* Al substituting for Co at the coincidence interface of Si-terminated CoSi2(111) with Ru(0001), one solute atom per 0.86 nm², matched at 7:13 surface cells, rotated by 5.2°, Ru strained by 2% and 2%: DFT-r2SCAN (remark: not checked against measurements; an idealized interface, with no sites tried inside the Ru; the conductor would break within itself first) free-surface segregation energy from a substitutional site in bulk CoSi2 (negative if bound) (solute on the Ru fracture surface) -1.44 eV
* the reaction CH3CH2CH3* → CH3CH2CH2* + H* on Al/Ni-terminated NiAl(110): harmonic transition-state theory on RPBE//rev-vdW-DF2 log10 kb (s⁻¹ per site, unit coverages) at 300 °C 7.4, log10 of the reactive sticking coefficient at 300 °C -18.3
* InGaZnO4 (R3m) with Ge on 25% of the Zn sites (3.1×10²¹ cm⁻³), crystal with Ga and Zn in separate layers, periodic array of neutral dopants, at the undoped r2SCAN lattice, no spin-orbit coupling: HSE06 on r2SCAN geometries (remark: not checked against measurements) EC(doped) − EC(undoped) with the host cores aligned -0.829 eV, unfolded weight at the conduction band edge Ec 92 %, germanium character of the conduction band edge 5.7 %
* gas-phase reaction Al(CH3CH(CH2)CH3)2Cp → Al(CH3CH(CH2)CH3)Cp + CH3CH(CH2)CH3: r2SCAN-D4//PBE0-D3(BJ) (remark: not checked against measurements) enthalpy of reaction at 298 K 279.2 kJ mol⁻¹
* gaseous Ta(NH2), name: amidotantalum: ωB97M-V//ωB97X-D3(BJ) ΔEel(triplet → quintet) 0.51 eV
* the reaction SiCl3F* → SiCl3* + F* on Si-terminated hexagonal MoSi2(10-11): r2SCAN+rVV10//rev-vdW-DF2 (remark: not checked against measurements) ΔE_rxn (species adsorbed separately) -0.21 eV
* the reaction NH3* → NH2* + H* on Mo(110) precovered with 1.1 C6H6 per nm², 1.75 nm² cell: rev-vdW-DF2 N-H bond length in the transition state (breaking bond) 1.32 Å, ν_imag of the transition state (magnitude, slab frozen) 1278 cm⁻¹, net adsorbate charge at the transition state from Bader analysis -0.34 e, ZPE correction to the forward barrier -0.19 eV
* O vacancy in a sandwich of amorphous Al2O3 between TiN(001) electrodes, N = 8.6×10¹³ cm⁻², a-Al2O3 site coordinated to 3 Al, 8.7 Å from the electrode's outermost plane at interface 2: DFT-HSE06 (remark: one site in one model; not checked against measurements) formation energy with the electron reservoir at the electrode Fermi level and O2 molecules as the atomic reservoir 6.39 eV, ΔE_scav for this O taking an inner N site of the electrode, with the N displaced towards or into the interface, negative if favorable 7.25 eV, oxygen scavenging energy of this site, with the O filling an existing N vacancy of the electrode (negative = favorable) 2.37 eV, relocation energy of oxygen from this site to the nearest interface (negative if favorable) 2.14 eV